Computed values

Calculations on the (21-31) face of Li2BaAu3 [#191] with r2SCAN+rVV10 yield a specific surface energy of 0.8 J m⁻².